First-principles data

* (100)-oriented CaNiSi$_{3}$ surface (space group I4mm), 6.1 Å film: HSE12s average DOS within approximately ±0.2 eV of the Fermi level 0.387 states/eV per atom
* V5Si (space group Cmmm), (010) surface, 12.2 Å film: r²SCAN average DOS within approximately ±0.2 eV of the Fermi level 1.069 states/eV per atom
* Ti2NbAl9 (space group Immm), (001) surface, 11.5 Å film: PBEsol average DOS within approximately ±0.2 eV of the Fermi level 0.569 states/eV per atom
* (100)-oriented CeIr$_{2}$Sn$_{2}$ surface (space group P4/nmm), 8.8 Å film: PBEsol average DOS within approximately ±0.2 eV of the Fermi level 1.140 states/eV per atom, largest on-site spin moment 0.000 μB
* Pt$_{2}$NiCuAl$_{6}$ (space group P3m1): HISS average DOS within approximately ±0.2 eV of the Fermi level 0.158 states/eV per atom
* CaIn$_{2}$Ge$_{2}$ (space group P-3m1): r²SCAN+D3(BJ)-ATM average DOS within approximately ±0.2 eV of the Fermi level 0.098 states/eV per atom
* (010)-oriented Sc$_{7}$Rh$_{2}$Se$_{2}$ surface (space group Imm2), 21.0 Å film: HISS average DOS within approximately ±0.2 eV of the Fermi level 0.419 states/eV per atom
* NbPd (space group C2/m), (100) surface, 4.5 Å film: PBEsol (remark: doubtful) average DOS within approximately ±0.2 eV of the Fermi level 0.833 states/eV per atom
* TaVB$_{4}$ (space group P6/mmm): r²SCAN average DOS within approximately ±0.2 eV of the Fermi level 0.374 states/eV per atom
* HfVS$_{2}$Se$_{2}$ (space group Cm): HSEsol average DOS within approximately ±0.2 eV of the Fermi level 0.215 states/eV per atom, spin polarization around the Fermi energy 55.46 %, largest on-site spin moment 1.520 μB
* (101)-oriented CoAg$_{2}$Cu$_{2}$ surface (space group I4/mmm), 8.1 Å film: r²SCAN average DOS within approximately ±0.2 eV of the Fermi level 0.516 states/eV per atom, spin polarization around the Fermi energy -40.64 %, largest on-site spin moment 2.022 μB
* (110)-oriented VCrMnGe surface (space group F-43m), 4.1 Å film: r²SCAN+rVV10 (remark: doubtful) average DOS within approximately ±0.2 eV of the Fermi level 0.497 states/eV per atom, spin polarization around the Fermi energy -12.96 %, largest on-site spin moment 3.309 μB
* LaSb, (110)-oriented film, about 15 Å thick, with Gd for the outermost La: HSE06 average DOS within approximately ±0.2 eV of the Fermi level 0.324 states/eV per atom, spin polarization around the Fermi energy 1.34 %, largest on-site spin moment 7.393 μB
* YScAs (space group P4/nmm), (100) surface, 6.1 Å film: r²SCAN average DOS within approximately ±0.2 eV of the Fermi level 1.185 states/eV per atom
* SrZn$_{2}$In (space group R3m): PBEsol average DOS within approximately ±0.2 eV of the Fermi level 0.440 states/eV per atom, Fermi-surface average of v$_{F}$ 6.383 10⁵ m/s, Voigt–Reuss–Hill shear modulus 26.19 GPa, E$_{VRH}$ 65.73 GPa, single-crystal elastic constant C11 93.14 GPa, single-crystal elastic constant C12 28.33 GPa
* WReS$_{4}$ (space group Pmmn), atomically thin sheet, 3 layers: vdW-DF-cx average DOS within approximately ±0.2 eV of the Fermi level 0.481 states/eV per atom
* La2C2O (space group C2/c), (010) surface, 4.3 Å film: LDA average DOS within approximately ±0.2 eV of the Fermi level 0.447 states/eV per atom
* TiAu2Al (space group Fm-3m), (110) surface, 6.8 Å film: PBEsol average DOS within approximately ±0.2 eV of the Fermi level 0.939 states/eV per atom
* RuPt3 (space group P4/mmm), (110) surface, 9.7 Å film: LDA (remark: doubtful) average DOS within approximately ±0.2 eV of the Fermi level 1.306 states/eV per atom
* V$_{3}$Rh$_{7}$, (100)-oriented film, about 13 Å thick ({110} on the underlying cubic axes), with Au for the outermost Rh: BEEF-vdW average DOS within approximately ±0.2 eV of the Fermi level 1.004 states/eV per atom
* Zr3S (space group Cmcm): r²SCAN average DOS within approximately ±0.2 eV of the Fermi level 0.536 states/eV per atom
* (11-20)-oriented Ba$_{2}$PtPdGa$_{6}$ surface (space group R-3m), 9.8 Å film: HSE06 (remark: doubtful: the cell's symmetry or starting geometry may have kept it from a lower structure) average DOS within approximately ±0.2 eV of the Fermi level 0.334 states/eV per atom
* (100)-oriented LaRuNiAs$_{2}$ surface (space group P4/nmm), 8.5 Å film: PBEsol average DOS within approximately ±0.2 eV of the Fermi level 0.814 states/eV per atom
* (110)-oriented Sc$_{5}$In$_{4}$Ga surface (space group P4/mmm), 9.0 Å film: PBEsol average DOS within approximately ±0.2 eV of the Fermi level 0.952 states/eV per atom
* (110)-oriented WNi$_{3}$Zn$_{2}$ surface (space group P4/mmm), 3.8 Å film: r²SCAN average DOS within approximately ±0.2 eV of the Fermi level 0.790 states/eV per atom
* (11-20)-oriented In$_{2}$AuCoSb$_{2}$ surface (space group R-3m), 8.9 Å film: TM average DOS within approximately ±0.2 eV of the Fermi level 0.562 states/eV per atom
* Au3Ag4Sn2 (space group C2/m), (001) surface, 16.7 Å film: PBEsol (remark: doubtful) average DOS within approximately ±0.2 eV of the Fermi level 0.308 states/eV per atom
* W7Ag (space group Cmmm), (100) surface, 7.9 Å film: r²SCAN average DOS within approximately ±0.2 eV of the Fermi level 0.703 states/eV per atom
* NbTi2SiC4 (space group P3m1): r²SCAN average DOS within approximately ±0.2 eV of the Fermi level 0.442 states/eV per atom
* (11-20)-oriented TaW$_{3}$N$_{4}$ surface (space group P-6m2), 7.2 Å film: vdW-DF3-opt2 average DOS within approximately ±0.2 eV of the Fermi level 0.489 states/eV per atom
* Sn$_{3}$AsTe$_{2}$, (110)-oriented film, about 12 Å thick (on the ordered crystal's own axes), with Pb for the outermost Sn: r²SCAN (remark: doubtful) average DOS within approximately ±0.2 eV of the Fermi level 0.380 states/eV per atom
* YZrBi (space group I4/mmm): HSE06 average DOS within approximately ±0.2 eV of the Fermi level 0.812 states/eV per atom